Simulation summary

[r²SCAN+rVV10] non-crystalline GeS₂, reaction Ge-S + H2O → Ge-OH + H-S of one molecule with one Ge-S bond, pre-reaction complex at a representative 2.23 Å Ge–S bond, attacked Ge coordinated by 4 S, leaving S by 2 Ge at 109° to that bond (remark: a learned potential made the glass; other bonds change too): distance from the attacked Ge to the leaving S = 2.21 Å, distance from the attacked Ge to the molecule's O = 3.93 Å, distance from the molecule's O to the transferred H = 0.98 Å, distance from the leaving S to the transferred H = 3.24 Å